First-principles data

Q: What does r2SCAN give for La2PtCuGe4(010) surface (Amm2) (10.9 Å film)?
A: The vacuum work function is 3.80 eV.

Task: estimate the PBEsol result for V substituting for Au in A15 Ta3Au (Pm-3n) (12.5% V).
Answer: electronic density of states near the Fermi level (within about 0.4 eV) 1.010 states/eV per atom